DFT results

BEEF-vdW run on Ag₂PtNiO₄ [P2/m], +3% strain applied along the [010] axis finished: average volume per atom = 13.8 Å³/atom
DFT (LDA) run on ZnCdO₂ [P4̄m2] finished: average volume per atom = 13.2 Å³/atom